Computed values

With RPBE//r2SCAN+rVV10, we obtain for the reaction HCl(g) → HCl(surface, split or whole) on Ge(110) terminated with 1 ML H (one per top Ge atom) and loaded with 2.9 HCl/nm² (cell area 1.36 nm²) (remark: r2SCAN+rVV10 missed its lab check on metals; a rebuilt layer, which a real surface needn't reach) a mean ΔE$_{rxn}$ from zero up to this coverage of 0.11 eV and an incremental reaction energy, averaged from 2.2 per nm² up to this coverage of 0.53 eV.

With r2SCAN+rVV10, we obtain for the reaction H2O(g) → O(surface) + H2(g) on Ag(111) slab, initially bare, with O surface coverage of 3.5 atoms per square nanometre (cell area 0.86 nm²) (remark: this method missed its lab check) a mean ΔE$_{rxn}$ from zero up to this coverage of 1.88 eV.

With RPBE//r2SCAN+rVV10, we obtain for the reaction 1/2 Cl2(g) → Cl(surface) on Cl/4H-SiC(11$\bar{2}$0) at 11.2 Cl per nm², starting from the bare surface (cell area 1.07 nm²) (remark: r2SCAN+rVV10 missed its lab check on metals; a rebuilt layer, which a real surface needn't reach) a mean ΔE$_{rxn}$ from zero up to this coverage of -1.57 eV and an incremental reaction energy, averaged from 7.5 per nm² up to this coverage of -1.34 eV.

With rev-vdW-DF2//r2SCAN+rVV10, we obtain for the reaction 1/2 F2(g) → F(surface) on Rh(111) slab, initially bare, with F surface coverage of 12.1 atoms per square nanometre (cell area 0.75 nm²) (remark: r2SCAN+rVV10 missed its lab check; a rebuilt layer, which a real surface needn't reach; r2SCAN+rVV10's magnetism here may be an artefact) a mean ΔE$_{rxn}$ from zero up to this coverage of -2.31 eV and an incremental reaction energy, averaged from 8.0 per nm² up to this coverage of -2.00 eV.